First-principles data

vanadium pentasulfide in P21/m, No. 11, -0.5% biaxial strain in the (001) plane by rVV10 (remark: without LO-TO splitting) → top zone-centre optical mode 532 cm-1